DFT results

Calculations on lanthanum on the barium site (12-fold site) in Ba<sub>4</sub>As (R-3m) (1 in 28) with HSE06 yield an electronic density of states near the Fermi level (within about 0.4 eV) of 0.922 states/eV per atom.

With r2SCAN, we obtain for a neutral mercury-on-selenium antisite (next to 4 Hg) in Hg<sub>5</sub>CdSe<sub>2</sub>Te<sub>4</sub> (Cm) (36-atom cell, from the pure elements) (remark: doubtful: it includes the strain energy of another functional's geometry) an E<sub>f</sub> of 1.95 eV.

Calculations on ordered AgFeRh<sub>4</sub>Al<sub>1.5</sub>Ga<sub>0.5</sub> (I4/mmm) with PET-OMat-S (machine-learned potential) yield a volume of 14.2 Å³/atom.

With r2SCAN+rVV10, we obtain for tin on the yttrium site in ThSi2-type YSi<sub>2</sub> (1 in 10) an electronic density of states near the Fermi level (within about 0.4 eV) of 0.420 states/eV per atom.

With PBEsol, we obtain for the (110) surface of TaMo (P4mm) (9.0 Å film) a vacuum work function of 4.64 eV.

Calculations on beryllium on the silicon site (site 1 of 5) in SiC (P3m1) (20% Be) with PBEsol yield a reflectance R at λ = 589 nm of 30.24 %, a RI at 589 nm of 1.367, an extinction coefficient at 589 nm of 1.495, a RI at 193 nm of 3.436 and an extinction coefficient at 193 nm of 1.674.

Calculations on Sn<sub>5</sub>Mg<sub>2</sub>(100) surface (P4/mbm) (10.4 Å film) with r2SCAN yield a vacuum work function of 4.02 eV.

Calculations on a neutral tungsten-on-zinc antisite in ZnRh<sub>3</sub>W<sub>2</sub> (P4/mmm) (24-atom cell) with r2SCAN+SOC yield an electronic density of states near the Fermi level (within about 0.4 eV) of 0.459 states/eV per atom.

Calculations on TiSi<sub>3</sub>O<sub>8</sub> (P3m1) with HSE06 yield a volume of 18.5 Å³/atom.

With HSE06, we obtain for carbon on the arsenic site in ordered K<sub>2</sub>CuAs<sub>0.5</sub>Sb<sub>0.5</sub> (Amm2) (1 in 4) a calculated HOMO-LUMO energy gap ΔE<sub>HL</sub> of 0.992 eV, a total spin magnetic moment of the cell of 1 μ_B and a maximum spin magnetic moment on a single atom of 0.333 μ_B.

Calculations on In<sub>3</sub>NiPd(11-20) surface (P-3m1) (8.9 Å film) with PBEsol yield an electronic density of states near the Fermi level (within about 0.2 eV) of 0.432 states/eV per atom.

Calculations on Ru3WNi2Cu2Al8 (Fmmm) with r2SCAN yield a calculated density of 7.473 g/cm³, a mean NN distance of 2.545 Å, a unit-cell parameter a of 6.206 Å, a lattice constant b of 11.33 Å, a c lattice constant of 11.97 Å and an average nearest-neighbor distance around Ru (CN = 14) of 2.749 Å.